Calculated properties

Calculations on an O atom (bonded to 1 In, 2 Ga and 1 Zn; 2.75 Å from the defect) at an O vacancy holding two H (charge +2; as one H on metal and a hydroxyl; the missing O was bonded to 1 In, 1 Ga and 2 Zn; nearest metals Ga at 1.7 Å, Zn at 2.1 Å, Zn at 2.3 Å, In at 2.8 Å and Ga at 3.5 Å) in a-In–Ga–Zn–O with cation ratio In:Ga:Zn = 1:3:2 with LAK on r2SCAN geometries (remark: such values missed their lab check; a learned potential made the glass) yield a nuclear quadrupole coupling constant C_Q of ¹⁷O of 2.92 MHz.